Q: What does r2SCAN+rVV10 give for Cs₃Na₂SnP₃ [Cmce]?
A: The electron effective mass is 0.79 m_0.

Q: What does r2SCAN meta-GGA give for Ba₂PbNpO₆ [C2/m]?
A: The electron effective mass is 3.20 m_0.

Q: What does r2SCAN meta-GGA give for K3ZnB5O10 [P21/c]?
A: The electron effective mass is 0.58 m_0.

Q: What does r2SCAN+rVV10 give for BaYCuTeS₂ [Cmcm]?
A: The electron effective mass is 0.68 m_0.

Task: estimate the r2SCAN+U result for GdMo₅O₈ [P2₁/c].
Answer: electron effective mass 8.90 m_0

Task: estimate the r2SCAN+rVV10 result for C₁₅H₁₂Cl₂N₂O₃ [Cc].
Answer: electron effective mass 2.10 m_0

Task: estimate the r2SCAN+rVV10 result for TaOCl2 [C2/m].
Answer: electron effective mass 0.92 m_0

Task: estimate the r2SCAN+U result for LiWP₂O₇ [P2₁].
Answer: electron effective mass 0.52 m_0

Task: estimate the r2SCAN+rVV10 result for C₁₁H₁₄N₄O₉Zn [P1̄].
Answer: electron effective mass 16.00 m_0

Task: estimate the r2SCAN+U result for NiGa₂O₄ [Imma].
Answer: electron effective mass 0.35 m_0

Q: What does r2SCAN+rVV10 give for C₇H₁₄ClNO₂ [P2₁/m]?
A: The electron effective mass is 15.00 m_0.

Q: What does r2SCAN+rVV10 give for Ac2SnBr8 [C2/m]?
A: The electron effective mass is 1.20 m_0.

Task: estimate the r2SCAN+rVV10 result for K₂UTiSe₄ [P2/m].
Answer: electron effective mass 1.20 m_0

Q: What does r2SCAN+rVV10 give for Fr₄PoSe [P4/mmm]?
A: The electron effective mass is 0.27 m_0.

Task: estimate the r2SCAN+rVV10 result for Rb₃SnBr₆ [R3̄].
Answer: electron effective mass 2.40 m_0

Q: What does r2SCAN+U+rVV10 give for TlCuCrCl₆ [C2]?
A: The electron effective mass is 26.00 m_0.

Task: estimate the r2SCAN+rVV10 result for C₁₄H₁₅N₃S [P1̄].
Answer: electron effective mass 2.00 m_0

Task: estimate the r2SCAN+rVV10 result for Cs3NdTm2Se6 [C2/m].
Answer: electron effective mass 0.47 m_0

Task: estimate the r2SCAN meta-GGA result for Rb₂Np₃O₈(TeO₃)₂ [P1̄].
Answer: electron effective mass 15.00 m_0

Q: What does r2SCAN meta-GGA give for Zn₂PdF₆ [P3̄1m]?
A: The electron effective mass is 23.00 m_0.

Task: estimate the r2SCAN meta-GGA result for NaAuH₂ [R3̄m].
Answer: electron effective mass 0.29 m_0

Task: estimate the r2SCAN+rVV10 result for alpha-CsPbCl₃.
Answer: electron effective mass 0.33 m_0

Q: What does r2SCAN+rVV10 give for C₄H₄O₄Br₂ [C2/c]?
A: The electron effective mass is 3.20 m_0.

Q: What does r2SCAN meta-GGA give for CaAlSiO₄(OH) [P2₁2₁2₁]?
A: The electron effective mass is 0.44 m_0.

Q: What does r2SCAN meta-GGA give for AmSb₅O₁₂ [R3̄m]?
A: The electron effective mass is 25.00 m_0.

Q: What does r2SCAN meta-GGA give for Y4Zr3O12 [P-1]?
A: The electron effective mass is 1.80 m_0.

Task: estimate the r2SCAN+U+rVV10 result for CoVBr₆ [C2/m].
Answer: electron effective mass 3.80 m_0

Q: What does r2SCAN meta-GGA give for Rb₂LiScF₆ [Fm3̄m]?
A: The electron effective mass is 16.00 m_0.

Task: estimate the r2SCAN+rVV10 result for Rb₂PuBr₆ [P4/mnc].
Answer: electron effective mass 17.00 m_0

Task: estimate the r2SCAN+rVV10 result for Cs₄KCuO₂S [P4/mmm].
Answer: electron effective mass 0.72 m_0

Q: What does r2SCAN+rVV10 give for CaN₂Br₂ [C2/m]?
A: The electron effective mass is 1.10 m_0.

Task: estimate the r2SCAN+U result for RaMn2O(PO4)2 [C2].
Answer: electron effective mass 23.00 m_0